α-cristobalite SiO2(101) with 4.9 single silanols per nm², band of the Si-O stretch of OH bonded to Si (mixed with the bend of OH bonded to Si; motion of the slab's own bonds; the higher in wavenumber of 2 such; one mode per cell) at the reacting site before the step O-SiMe3* + SiH2Cl2 → O-SiH2Cl* + SiMe3Cl (earlier: SiMe3(NMe2) binds at O-H and loses NMe2 as HNMe2), 1.6 nm² cell
functional: r2SCAN+rVV10
remark: not checked against measurements
infrared intensity (per cell, field normal to the surface): 2.4 km/mol